First-principles data

bare Cu(111), reaction Hf(NO3)4 → HfN4O12* (with its ring open) at a full inhibitor layer of acetic acid (bound by AcOH → C2H3O2* + ½ H2; 6.7 per nm²), less one molecule per cell,, 1.48 nm² cell, gas at 10 Pa
functional: transition-state theory on r2SCAN+rVV10
remark: not checked against measurements; the inhibitors move aside, over an unknown barrier; the top may be a constrained point on the way into the layer; with estimated vibrations
activation energy for reaction out of the adsorbed state from the Arrhenius equation at 250 °C: 0.07 eV
log₁₀ of the Arrhenius prefactor for the surface reaction starting from the adsorbed state, in s⁻¹, at 250 °C: 13.0
log10 of the surface reaction rate constant relative to the adsorbed state, k in s⁻¹, T = 250 °C: 12.3
decadic logarithm of the reverse reaction rate constant, k in s⁻¹, at 250 °C: -2.2
log10 of the probability of reaction per gas-surface collision at 250 °C: 0.0

bare Ru(0001), surface Ru atom (bonded to H and 9 Ru, and to Si of the adsorbate; 0.1 Å above the adsorbate-free surface's top heavy atom; one of 2 alike) beside reacted SiH2I2 (split into Si (on Ru), 2 × H (on Ru) and 2 × I (on Ru)), coverage 0.99 per nm²
functional: r2SCAN on r2SCAN+rVV10 geometries
remark: other products may be lower
ground-state Bader charge of Ru: -0.23 e
Bader charge on core-ionised Ru, counting the hole's positive charge: -0.48 e

a-InGaZnO (In:Ga:Zn = 10:1:1), 6 Ga atoms, melt-quench model no. 2, without defects
functional: r2SCAN meta-GGA
remark: such values missed their lab check; a learned potential made the glass
average absolute nuclear quadrupole coupling constant C_Q of ⁷¹Ga across all sites: 13.5 MHz
mean gallium-71 quadrupolar coupling magnitude C_Q for the 3 atoms with 4 oxygen nearest neighbours: 14.1 MHz
mean gallium-71 quadrupolar coupling magnitude C_Q for the 3 atoms with 5 oxygen nearest neighbours: 13.0 MHz

clean TiN(100), MoO2Cl2 adsorbed on a full inhibitor layer of aniline (bound by aniline → C6H6N* + ½ H2; 4.5 per nm²), less one molecule per cell,, 1.78 nm² surface unit cell
functional: rev-vdW-DF2//r2SCAN+rVV10
remark: not checked against measurements
ΔE_ads for the molecularly adsorbed state (negative = stable): -3.45 eV

gas-phase reaction Al(CH3CH(CH2)CH3)2(N(CH3)2) → Al(CH3CH(CH2)CH3)(N(CH3)2)(CH3) + CH3CHCH2
functional: ωB97M(2)//PBE0-D3(BJ)
remark: the same calculation in ωB97M-V missed its lab check on main-group barriers
ΔH‡_298 (single step): 184.4 kJ mol⁻¹

Si in Fd-3m, knocked-on silicon atom, PKA coordinated by 4 Si, 144-atom supercell, 0 K, recoil direction [-1 0.03 0.54], 40° from the direction to a bonded neighbor, impact parameter 1.1 Å with the Si atom 3.7 Å ahead, single trajectory, PKA energy 24.8 eV
functional: HSE06 on r2SCAN geometries
remark: not checked against measurements
max. PE over trajectory frames (perfect lattice taken as zero): 20.89 eV

one potassium atom on free-standing graphene with a single carbon vacancy whose 3 rim atoms are replaced by nitrogen
functional: rev-vdW-DF2 on r2SCAN+rVV10 geometries
remark: not checked against measurements; assumes that the spin changes freely
energy barrier for passing through the monolayer from the landing site: 8.13 eV

CH3NC(CH2)NCH3 adsorbate on NiSi2(111), Si-terminated
functional: rev-vdW-DF2
q_Bader(ads): -1.50 e
adsorbate-induced work function change, one adsorbate per 1.15 nm²: -0.81 eV
maximum harmonic vibrational wavenumber of the adsorbate: 3062 1/cm

zinc-blende BN, cobalt interstitial (Co_i), growth conditions chosen to minimise the dopant's formation energy, Co chemical potential 0 eV referenced to the element
functional: r2SCAN with HSE06 band edges
remark: a lower state may be missing; not checked against measurements
formation energy at the VBM for charge state +1: 9.61 eV
formation energy at the VBM for charge state 0: 13.25 eV
formation energy at the VBM for charge state -1: 17.15 eV
defect formation enthalpy with the Fermi energy at midgap: 12.50 eV

CrB-type ScSi in Cmcm, (011) surface orientation, [100] transport direction, no grain boundaries, purely diffuse surface scattering
functional: r2SCAN + a Boltzmann size-effect model
remark: not checked against measurements; its bulk resistivity comes from a calculation that missed its lab check
resistivity of a 5 nm wide square wire at 295 K: 155 μΩ·cm
resistivity of a 10 nm wide square wire at 295 K: 100 μΩ·cm
resistivity of a 20 nm wide square wire at 295 K: 72.9 μΩ·cm

dissociation of Fe(CO)3(N2)⁺ into Fe(CO)2(N2)⁺ and CO in the gas phase
functional: ωB97M-V//ωB97X-D3(BJ)
remark: not checked against measurements; far from the other functionals; a ground state's spin is unsure
energy change on dissociation at 0 K: 1.02 eV

ZrHfO4 in Pc, interstitial gallium (Ga_i) diffusion, an ordered alloy, path: the lowest for long-range travel along one line, charge +3
functional: r2SCAN meta-GGA
remark: a rival form or path lies close; not checked against measurements
migration volume (positive if pressure raises the barrier): -2.5 Å3
∂Em/∂ε_biax in the (001) plane, tensile strain positive: 70 meV/%
strain sensitivity of the diffusion (migration) barrier, ∂Em/∂ε, uniaxial stress along [100], tension positive: 22 meV/%